1. Ta2Nb6O (101) surface (space group I4/mmm): r²SCAN surface formation energy 2.16 J/m^2
2. half-Heusler LuNiSb (space group F-43m), (110) surface, no spin: r²SCAN surface formation energy 1.47 J/m^2
3. Li3NiIr5Zn (space group Amm2), (101) surface, no spin: r²SCAN surface formation energy 1.65 J/m^2
4. SrHg3Ti4O12 (611) surface (space group Im-3): r²SCAN surface formation energy 1.11 J/m^2
5. Li2SrO (110) surface (space group P4/nmm): r²SCAN surface formation energy 0.51 J/m^2
6. CsIn2SbAs (100) surface (space group Pnma): r2SCAN+rVV10 surface formation energy 0.43 J/m^2
7. NaScSe (001) surface (space group P4/nmm): r2SCAN+rVV10 surface formation energy 0.29 J/m^2
8. GeI2 (01-18) surface (space group R-3m): r2SCAN+rVV10 surface formation energy 0.22 J/m^2
9. Nb4NiGe (103) surface (space group I422), ISPIN = 1: r²SCAN surface formation energy 2.58 J/m^2
10. SrLaAlTiO6 (space group F-43m), (110) surface, another cut: r²SCAN (remark: may be polar) surface formation energy 4.16 J/m^2
11. LiIn2AsS2 (116) surface (space group I-4m2): r²SCAN surface formation energy 0.52 J/m^2
12. BiPtO (001) surface (space group P4/nmm): r²SCAN surface formation energy 0.27 J/m^2
13. Sr21La6O26 (space group Immm), (001) surface: r²SCAN surface formation energy 0.43 J/m^2
14. Cs2Rb3NaTa2O8 (11-20) surface (space group R3): r²SCAN surface formation energy 0.16 J/m^2
15. Be3TeSe2 (101) surface (space group Cc): r2SCAN+rVV10 surface formation energy 0.63 J/m^2
16. Y3N2S (01-12) surface (space group P-3m1): PBEsol surface formation energy 1.00 J/m^2
17. La4O3N (110) surface (space group Pm-3m): r²SCAN surface formation energy 1.14 J/m^2
18. CaC2 (100) surface (space group Pa-3): r²SCAN surface formation energy 0.43 J/m^2
19. RbKNaAlH2F4 (111) surface (space group P42/mmc): r2SCAN+rVV10 surface formation energy 0.61 J/m^2
20. ScTa3O6 (10-11) surface (space group R-3): r²SCAN surface formation energy 0.88 J/m^2
21. Na6LaSb3 (space group Immm), (110) surface: r²SCAN surface formation energy 0.41 J/m^2
22. BaCo2Al9 (20-21) surface (space group P6/mmm), ISPIN = 1: r²SCAN surface formation energy 1.37 J/m^2
23. Sr2Mn2OSe2F2 (space group I4/mmm), (105) surface: r²SCAN (remark: may be polar) surface formation energy 0.81 J/m^2
24. Li12MgZn12In4Ge16 (211) surface (space group I-43m): PBEsol (remark: perhaps lowered by a distortion) surface formation energy 0.65 J/m^2
25. LiAuGe2Cl6 (1-11) surface (space group P1): r²SCAN surface formation energy 0.07 J/m^2
26. NaTa2CN2 (01-13) surface (space group P-3m1): r²SCAN surface formation energy 1.21 J/m^2
27. ZnSnN2 (11-20) surface (space group P3m1): r²SCAN surface formation energy 1.52 J/m^2
28. AgBiTi2O6 (10-11) surface (space group R3): r²SCAN surface formation energy 0.78 J/m^2
29. BaPd2Al2 (103) surface (space group P4/nmm): r²SCAN surface formation energy 0.83 J/m^2
30. HfSe2 (space group R-3m), (0001) surface: r2SCAN+rVV10 surface formation energy 0.14 J/m^2
31. CdAl2O4 (11-20) surface (space group R-3): r²SCAN surface formation energy 1.16 J/m^2
32. Sb2OSe2 (100) surface (space group C2/m): r2SCAN+rVV10 surface formation energy 0.22 J/m^2